Calculations on Cs2NbI4Br2 (space group I4/mmm) with r2SCAN+rVV10 yield a mean combined spin moment of each Nb atom and the polarization it induces of 1 Bohr magnetons. With r2SCAN+rVV10, we obtain for Rb2H2Te (space group C2/c) an electron effective mass along the b axis of 0.97 m_e, a CB effective mass m_e* at 11° from the a* direction of 1.0 m_e and an electron effective mass m_e* at 11° from c of 1.2 m_e.